## amorphous In-Ga-Zn oxide (In:Ga:Zn = 2:1:1), O atom (of a hydroxyl; neighbours Zn at 1.98 Å (which has 5 O), In at 2.06 Å (5 O); H at 0.985 Å; 0.98 Å from the defect) at interstitial H (charge +1; as a hydroxyl; nearest metals Zn at 2.5 Å, In at 2.5 Å, In at 2.6 Å, Ga at 2.7 Å and In at 3.1 Å)
r2SCAN with a full core hole results
remark: such values missed their lab check; a learned potential made the glass
oxygen K-edge absorption threshold shift ΔE relative to the same atom in the absence of the defect: 1.74 eV
ΔE_centroid (O K-edge XAS, relative to the same atom without the defect): 1.01 eV